First-principles data

## low-density amorphous structure of InGaZnO4 at 5.53 grams per cubic centimetre, O atom (bonded to 1 In and 2 Ga; 3.63 Å from the defect) at an O vacancy holding two H (charge +2; as one H on metal and a hydroxyl; the missing O was bonded to 2 In and 2 Zn; nearest metals In at 1.9 Å, In at 2.1 Å, Zn at 2.4 Å, Zn at 3.1 Å and Ga at 3.6 Å)
r²SCAN results
remark: such values missed their lab check; a learned potential made the glass
¹⁷O quadrupolar coupling constant C_Q: 5.73 MHz
EFG asymmetry parameter η: 0.20